First-principles data

W (110), bare, methoxo(methyl)bis(methylcyclopentadienyl)hafnium adsorbed on a full inhibitor layer of pyridine (bound by pyridine → C5H4N* + ½ H2; 4.7 per nm²), cell footprint 1.48 nm² by optB88-vdW//r2SCAN+rVV10 (remark: not checked against measurements) → E_ads of the molecule (negative = bound) -0.88 eV
amorphous Si3N4 with 4.3 NH2 and 4.3 NH per nm², tetrakis(dimethylamido)molybdenum adsorbed, 1.16 nm² cell by HSE06-D3(BJ)//r2SCAN+rVV10 (remark: not checked against measurements; one patch of a glass that a learned potential made; the reference surface relaxed to a lower form; the slab has a lower form) → E_ads of the molecule (negative = bound) -0.99 eV
bare Mo(110), ethanol adsorbed, 1.12 nm² cell by r2SCAN+rVV10 → E_ads of the molecule (negative = bound) -1.08 eV
bare TiN(100), bis(ethylcyclopentadienyl)ruthenium adsorbed on a full inhibitor layer of acetic acid (bound by AcOH → C2H3O2* + ½ H2; 5.6 per nm²), 1.78 nm² cell by r2SCAN+rVV10 (remark: not checked against measurements) → E_ads of the molecule (negative = bound) -0.62 eV